| Formula | Space group | Case | Functional | Remark | Result |
|---|---|---|---|---|---|
| La2PdPtGa4Al8 | I4/mmm, tetragonal | - | DFT (r2SCAN) | - | density of states within about 0.4 eV of the Fermi energy 0.206 states/eV per atom; G_VRH 55.09 GPa; Hill-averaged Young's modulus 139.3 GPa; single-crystal elastic constant C11 153.2 GPa; single-crystal elastic constant C12 72.30 GPa; single-crystal elastic constant C13 67.54 GPa |
| Ba2CuFeO3S | P4/nmm, tetragonal | -2.4% biaxial strain in the (100) plane | DFT (PBEsol) | - | density of states within about 0.4 eV of the Fermi energy 0.357 states/eV per atom; spin polarization near the Fermi level -64.27 %; largest single-site spin moment (m_max) 3.531 μ_B; strain energy per atom 9.065 meV per atom; average in-plane stress (tensile positive) -3.858 GPa |
| ZrNbGaC | P-6m2, hexagonal | P-6m2 order with 33% unlike pairs | DFT (r2SCAN) | - | density of states within about 0.4 eV of the Fermi energy 0.334 states/eV per atom |
| Ge3Sn8C | P3m1 | - | MS2 | - | density of states within about 0.4 eV of the Fermi energy 0.163 states/eV per atom |
| ordered HfTaS2.5Se1.5 | P3m1, trigonal | - | r2SCAN-L | - | density of states within about 0.4 eV of the Fermi energy 0.344 states/eV per atom |
| ZrTaC2 | P-3m1, trigonal | - | r2SCAN+SOC | - | density of states within about 0.4 eV of the Fermi energy 0.238 states/eV per atom |
| HfPb | Cmcm | - | DFT-LDA | - | density of states within about 0.4 eV of the Fermi energy 0.521 states/eV per atom |
| Fe7Pt2Co5 | P4/mmm | - | DFT (r2SCAN) | - | density of states within about 0.4 eV of the Fermi energy 0.519 states/eV per atom; spin polarization near the Fermi level -50.92 %; largest single-site spin moment (m_max) 3.122 μ_B |
| FeIr3 | Pm-3m, cubic | - | DFT (r2SCAN) | - | density of states within about 0.4 eV of the Fermi energy 0.933 states/eV per atom; largest single-site spin moment (m_max) 3.190 μ_B |
| Sr6FeCoC8 | P-1, triclinic | on the lattice of Ba6FeCoC8 | DFT (PBEsol) | - | density of states within about 0.4 eV of the Fermi energy 0.473 states/eV per atom; spin polarization near the Fermi level -29.14 %; largest single-site spin moment (m_max) 1.195 μ_B |
| IrCu11 | P-62m | - | DFT (PBEsol) | - | density of states within about 0.4 eV of the Fermi energy 0.428 states/eV per atom |
| VMnFeGa | P-43m | - | DFT-LDA | doubtful: the result may owe much to the strain of another method's geometry | density of states within about 0.4 eV of the Fermi energy 0.891 states/eV per atom; spin polarization near the Fermi level -46.21 %; largest single-site spin moment (m_max) 1.726 μ_B |
| Nb2CN | P-3m1, trigonal | -0.75% biaxial strain in the (10-10) plane | rev-vdW-DF2 | - | density of states within about 0.4 eV of the Fermi energy 0.396 states/eV per atom |
| VSiC2 | P3m1, trigonal | -0.5% uniaxial strain along [11-20] | OFR2 | - | density of states within about 0.4 eV of the Fermi energy 0.364 states/eV per atom |
| Sc6Co3AsP2 | C2, monoclinic | at 7.5 GPa | hybrid DFT (HSE06) | - | density of states within about 0.4 eV of the Fermi energy 0.359 states/eV per atom |
| Ni3P-type Ta3Ge | - | - | DFT (r2SCAN) | - | density of states within about 0.4 eV of the Fermi energy 0.598 states/eV per atom; G_VRH 79.22 GPa; Hill-averaged Young's modulus 211.2 GPa; single-crystal elastic constant C11 296.9 GPa; single-crystal elastic constant C12 190.3 GPa; single-crystal elastic constant C13 138.4 GPa |